First-principles data

crystal; symmetry; case; theory; remark; result
Mo3Si; Pm-3n, No. 223; Cu interstitial migration; DFT-r2SCAN; not checked against measurements; "migration barrier in all three dimensions 0.25 eV; highest saddle-point energy along the Cu diffusion path relative to bulk Cu 6.29 eV"
hexagonal GeO2; -; Br interstitial migration, path: the lowest for long-range travel along one line, charge -1; DFT-HSE06; not checked against measurements; Em 0.09 eV